| Formula | System | Functional | Remark | Result |
|---|---|---|---|---|
| amorphous ternary oxide containing indium and zinc in a mole ratio of 5 to 1 | O atom (neighbours In at 2.08 Å (which has 5 O), In at 2.09 Å (5 O), Zn at 2.18 Å (5 O), In at 2.38 Å (5 O); 1.88 Å from the defect) at an O vacancy (charge +2; the missing O was bonded to 2 In and 1 Zn; nearest metals Zn at 2.3 Å, In at 2.3 Å, In at 2.5 Å, Zn at 3.0 Å and Zn at 3.1 Å) | r2SCAN with a full core hole | such values missed their lab check; a learned potential made the glass | O K-edge XANES onset shift (same atom, with defect minus without) 0.45 eV; shift of the intensity-weighted mean energy of the O K-edge absorption vs. the same atom with the defect absent -0.16 eV |
| amorphous ternary oxide containing indium and gallium in a mole ratio of 1 to 2 | O atom (of a hydroxyl; neighbours Ga at 1.96 Å (which has 5 O), In at 2.23 Å (6 O); H at 0.971 Å; 0.97 Å from the defect) at interstitial H (charge +1; as a hydroxyl; nearest metals Ga at 2.5 Å, Ga at 2.7 Å, Ga at 2.7 Å, In at 2.7 Å and Ga at 3.3 Å) | LAK with a full core hole on r2SCAN geometries | such values missed their lab check; a learned potential made the glass | O K-edge XANES onset shift (same atom, with defect minus without) 1.36 eV; shift of the intensity-weighted mean energy of the O K-edge absorption vs. the same atom with the defect absent 0.55 eV |
| amorphous phase of In-Ga-Zn-O with 2:3:1 cation stoichiometry | O atom (neighbours Ga at 1.85 Å (which has 4 O), Ga at 1.86 Å (4 O), In at 2.13 Å (5 O); 3.92 Å from the defect) at an O vacancy (charge 0; the missing O was bonded to 1 In and 3 Ga; nearest metals In at 1.8 Å, Ga at 2.0 Å, Ga at 2.3 Å, Ga at 2.3 Å and Zn at 3.5 Å) | LAK with a full core hole on r2SCAN geometries | such values missed their lab check; a learned potential made the glass | O K-edge XANES onset shift (same atom, with defect minus without) 0.21 eV; shift of the intensity-weighted mean energy of the O K-edge absorption vs. the same atom with the defect absent -0.27 eV |
| amorphous phase of In-Ga-Zn-O with 1:4:1 cation stoichiometry | O atom (neighbours Ga at 1.91 Å (which has 5 O), In at 2.06 Å (5 O), In at 2.15 Å (5 O); 3.54 Å from the defect) at an O vacancy (charge 0; the missing O was bonded to 1 In, 2 Ga and 1 Zn; nearest metals Ga at 1.5 Å, Zn at 1.8 Å, In at 2.3 Å, Ga at 2.8 Å and Zn at 3.1 Å) | LAK with a full core hole on r2SCAN geometries | such values missed their lab check; a learned potential made the glass | O K-edge XANES onset shift (same atom, with defect minus without) -0.38 eV; shift of the intensity-weighted mean energy of the O K-edge absorption vs. the same atom with the defect absent 0.36 eV |
| amorphous In-Ga-Zn oxide (In:Ga:Zn = 3:2:1) | O atom (of a hydroxyl; neighbours Ga at 2.05 Å (which has 6 O), In at 2.26 Å (5 O), In at 2.54 Å (5 O); H at 0.984 Å; 0.98 Å from the defect) at interstitial H (charge +1; as a hydroxyl; nearest metals Ga at 2.4 Å, In at 2.6 Å, Zn at 2.6 Å, Ga at 2.8 Å and In at 3.1 Å) | LAK with a full core hole on r2SCAN geometries | such values missed their lab check; a learned potential made the glass | O K-edge XANES onset shift (same atom, with defect minus without) 1.85 eV; shift of the intensity-weighted mean energy of the O K-edge absorption vs. the same atom with the defect absent 0.79 eV |
| InGaZnO4 quenched into the amorphous state at 270 K ps⁻¹ | O atom (neighbours Zn at 2.09 Å (which has 4 O), In at 2.11 Å (5 O), In at 2.19 Å (6 O), In at 2.22 Å (5 O); 2.65 Å from the defect) at an O vacancy (charge 0; the missing O was bonded to 2 In and 1 Ga; nearest metals Ga at 1.7 Å, In at 2.0 Å, In at 2.5 Å, Zn at 2.9 Å and In at 3.0 Å) | r2SCAN with a full core hole | such values missed their lab check; a learned potential made the glass | O K-edge XANES onset shift (same atom, with defect minus without) -0.55 eV; shift of the intensity-weighted mean energy of the O K-edge absorption vs. the same atom with the defect absent -0.24 eV |
| amorphous phase of In-Ga-Zn-O with 1:1:2 cation stoichiometry | O atom (neighbours Ga at 1.91 Å (which has 4 O), Zn at 1.94 Å (4 O), Zn at 1.99 Å (3 O), Zn at 2.13 Å (4 O); 2.28 Å from the defect) at an O vacancy (charge +2; the missing O was bonded to 1 Ga and 3 Zn; nearest metals Zn at 2.2 Å, Zn at 2.3 Å, Zn at 2.3 Å, Ga at 2.7 Å and Zn at 3.2 Å) | r2SCAN with a full core hole | such values missed their lab check; a learned potential made the glass | O K-edge XANES onset shift (same atom, with defect minus without) -0.07 eV; shift of the intensity-weighted mean energy of the O K-edge absorption vs. the same atom with the defect absent -0.27 eV |
| amorphous ternary oxide containing indium and gallium in a mole ratio of 3 to 1 | O atom (of those within 4 Å) whose 1s level changes most at an O vacancy (charge 0) | r2SCAN with a full core hole | such values missed their lab check; a learned potential made the glass; some sites may ionize in a larger cell; some sites aren't minima in HSE06; some sites include a lasting rearrangement of the glass | chemical shift of the O K-edge NEXAFS onset from the same atom's defect-free value, mean across the 10 sites with 2 In and 1 Ga in the first coordination shell -0.31 eV; chemical shift of the O K-edge NEXAFS onset from the same atom's defect-free value, mean across the 3 sites with 2 In and 2 Ga in the first coordination shell -0.51 eV; chemical shift of the O K-edge NEXAFS onset from the same atom's defect-free value, mean across the 3 sites with 3 In and 1 Ga in the first coordination shell -0.07 eV; shift of the O K-edge absorption onset relative to the same atom without the defect, mean over the 5 sites bonded to 4 In -0.40 eV; chemical shift of the O K-edge NEXAFS onset from the same atom's defect-free value, mean across the 3 sites with 1 In and 2 Ga in the first coordination shell -0.14 eV |
| amorphous ternary oxide containing gallium and zinc in a mole ratio of 2 to 1 | O atom (neighbours Ga at 1.83 Å (which has 4 O), Ga at 1.88 Å (5 O), Ga at 1.91 Å (4 O); 3.2 Å from the defect) at an O vacancy (charge 0; the missing O was bonded to 2 Ga and 1 Zn; nearest metals Ga at 1.5 Å, Ga at 1.6 Å, Zn at 3.3 Å, Ga at 3.3 Å and Ga at 3.5 Å) | r2SCAN with a full core hole | such values missed their lab check; a learned potential made the glass | O K-edge XANES onset shift (same atom, with defect minus without) -0.04 eV; shift of the intensity-weighted mean energy of the O K-edge absorption vs. the same atom with the defect absent 0.25 eV |